Simulation summary

compound & space group & system & method & mean density of states in a window of roughly ±0.4 eV centred on E$_F$ [states/eV per atom] \\
\hline
Si7C4Ge3 & R3m & -0.75% biaxial strain in the (0001) plane & r2SCAN meta-GGA & 0.215 \\